Calculated properties

| crystal | system | theory | ²⁷Al C_Q [MHz] | integrated spin magnetization in the atom's Voronoi volume [electrons] |
|---|---|---|---|---|
| aluminium nitride (AlN) | Na atom occupying an Al lattice site, charge 0, spin 1, about Cs symmetry, nucleus: Al with 4 N at 1.87 to 1.89 Å, 1.89 Å from the atom with the most spin, mean of 2 alike | DD-PBE0 on HSE06 geometries | 4.32 | -0.003 |